{"formula": "cubic perovskite rubidium magnesium chloride", "case": "biaxial ε_∥ = +1%, (110) plane", "xc": "DFT-PBEsol", "energy relative to the unstrained cell [meV/atom]": 0.888, "mean in-plane stress, positive in tension [GPa]": 0.668}
{"formula": "RuAl2", "sg": "Fddd", "case": "+0.75% uniaxial strain along [010]", "xc": "MACE-MPA-0 (machine-learned potential)", "lowest optical phonon at the zone centre (negative if imaginary) [cm⁻¹]": 127.3}
{"formula": "yttrium oxyselenide", "sg": "No. 164", "xc": "PET-OMat-S (machine-learned potential)", "volume [Å³ per atom]": 17.5}
{"formula": "Zr3S2Se4", "sg": "No. 164", "xc": "rVV10", "energy of formation [eV per atom]": -1.44}
{"formula": "BaLa2SnO6", "sg": "No. 146", "xc": "HSE06+BSE", "remark": "doubtful", "binding energy of the lowest direct exciton [eV]": 0.491, "refractive index at 589 nm with excitons": 2.077}
{"formula": "Ba2MoZnN", "sg": "No. 123", "xc": "HISS", "remark": "doubtful: the result may have an error that comes from the set-up or the analysis", "largest spin moment on one atom [μB]": 1.669}
{"formula": "Mg2Al2S3Te2", "sg": "No. 164", "case": "biaxial ε_∥ = -2.4%, (0001) plane", "xc": "HSE06+D3", "remark": "without LO-TO splitting", "top optical phonon [cm⁻¹]": 586}
{"formula": "MgSc3Ag2", "sg": "No. 123", "case": "with the lattice vectors of MgSc3Pd2", "xc": "DFT-r2SCAN", "remark": "without LO-TO splitting", "top optical phonon [cm⁻¹]": 296}
{"formula": "Zn6SeTe5", "sg": "No. 156", "xc": "r2SCAN0", "theoretical smallest direct gap [eV]": 2.595}
{"formula": "Mg2SiTe4", "sg": "No. 121", "xc": "revM11", "theoretical band gap [eV]": 6.74}
{"formula": "PbCdSn2Se4", "sg": "No. 12", "xc": "DFT-r2SCAN", "mean electron mass [electron masses]": 0.18}
{"formula": "TaNi2", "sg": "No. 227", "xc": "DFT-HSE06", "theoretical band gap [eV]": 0.00}
{"formula": "H3S2", "sg": "P1", "xc": "r2SCAN+D3(BJ)", "remark": "without LO-TO splitting", "top optical phonon [cm⁻¹]": 2675}
{"formula": "CdPbTeO6", "sg": "No. 149", "xc": "SevenNet-l3i5 (machine-learned potential)", "lowest optical phonon at the zone centre (negative if imaginary) [cm⁻¹]": 68.16}
{"formula": "Ge7Sb", "sg": "No. 160", "xc": "HSEsol", "theoretical band gap [eV]": 0.00}
{"formula": "HfZrSnC", "sg": "No. 187", "xc": "DFT-PBEsol", "resistivity at 300 K [μΩ cm]": 17.9}
{"formula": "CsAcSeS", "sg": "No. 10", "xc": "r2SCAN+D3(BJ)-ATM", "remark": "doubtful", "mean electron mass [electron masses]": 0.52}
{"formula": "chalcopyrite CuBSe2", "sg": "I-42d", "xc": "MS0", "theoretical band gap [eV]": 1.80}
{"formula": "W6RhNi", "sg": "No. 200", "xc": "r2SCAN+rVV10", "energy of formation [eV per atom]": 0.14}
{"formula": "BaMgGaSn2", "sg": "I-4m2", "xc": "MS2", "volume [Å³ per atom]": 28.3}
{"formula": "Ba2RuZnO6", "sg": "No. 225", "case": "+1% uniaxial deformation along [111]", "xc": "DFT-HSE06", "remark": "not the ground state", "volume [Å³ per atom]": 13.1}
{"formula": "In2AlP2As", "sg": "No. 119", "case": "biaxial ε_∥ = -1.6%, (001) plane", "xc": "DFT-HSE06", "theoretical band gap [eV]": 1.76}
{"formula": "In2GaPSb2", "sg": "P3m1", "xc": "MACE-MPA-0 (machine-learned potential)", "energy of formation [eV per atom]": -0.14}
{"formula": "Ra2LaBiO6", "sg": "R-3", "xc": "DFT-r2SCAN", "volume [Å³ per atom]": 17.6}